DFT results

Compound & Space group & Theory & Result \\
\hline
BaCaMo$_{4}$O$_{8}$ & Amm2 & GGA-PBEsol & near-Fermi-level density of states (DOS, window half-width ≈ 0.4 eV) 0.310 states/eV per atom; Hill shear modulus 93.07 GPa; Young's modulus (Voigt–Reuss–Hill average) 242.2 GPa; max. Γ phonon freq. (computed cell) 621.5 1/cm; mixing energy relative to CaMo$_{2}$O$_{4}$ and BaMo$_{2}$O$_{4}$ in the Cmcm structure 1.365 meV atom⁻¹; Poisson's ratio ν$_{H}$ in the Hill approximation 0.301 \\
Ca$_{4}$TeSI$_{2}$ & P2/m & LDA (VWN) & near-Fermi-level density of states (DOS, window half-width ≈ 0.4 eV) 0.512 states/eV per atom \\
MnPt$_{2}$Ni$_{9}$ & P$\bar{3}$m1 & r2SCAN+rVV10 & near-Fermi-level density of states (DOS, window half-width ≈ 0.4 eV) 0.810 states/eV per atom; spin polarisation near the Fermi level -59.56 %; maximum site-projected spin moment 3.805 μB \\
Sn$_{7}$Ge$_{3}$PbSi & P3m1 & HSE & near-Fermi-level density of states (DOS, window half-width ≈ 0.4 eV) 0.047 states/eV per atom; mixing energy relative to Sn$_{7}$Ge$_{3}$Si$_{2}$ and Sn$_{7}$Ge$_{3}$Pb$_{2}$ in the P3m1 structure 4.067 meV atom⁻¹ \\